Calculated properties

a free-standing (101) film of 6 cation layers cut from tetragonal (P42/nmc) ZrO2, indexed on a 3.6 × 3.6 × 5.2 Å cell, 1×2 cell, bare, doped with 2 Al for Zr and 1 O vacancy per 91 Å² cell, dopants in the outermost cation layer
functional: one-shot HSE06 on r2SCAN+rVV10 orbitals and geometries
remark: the same calculation in r2SCAN+rVV10 missed its lab check
segregation energy relative to the film center (negative = favorable): -0.452 eV per Al